DFT results

r²SCAN-D4//ωB97X-D3(BJ) run on gaseous MoHF, name: fluorohydridomolybdenum (remark: not checked against measurements) finished: vertical ionization energy = 8.78 eV, adiabatic ionization energy = 8.70 eV, vertical electron affinity = 0.54 eV, adiabatic electron affinity = 1.23 eV
PBE0-D3(BJ)//ωB97X-D3(BJ) run on gaseous Mo(EtCp)2H2, name: bis(ethylcyclopentadienyl)dihydridomolybdenum (remark: not checked against measurements) finished: vertical ionization energy = 6.07 eV, adiabatic ionization energy = 5.87 eV
r²SCAN-D4//ωB97X-D3(BJ) run on gaseous SeMe(SMe), name: (methanethiolato)(methyl)selenium (remark: not checked against measurements) finished: vertical ionization energy = 8.45 eV, adiabatic ionization energy = 7.67 eV, adiabatic electron affinity = 0.50 eV, anion vertical detachment energy = 1.73 eV
PBE0-D3(BJ)//ωB97X-D3(BJ) run on gaseous HfCp2H, name: bis(cyclopentadienyl)hydridohafnium (remark: not checked against measurements) finished: vertical ionization energy = 5.75 eV, adiabatic ionization energy = 5.67 eV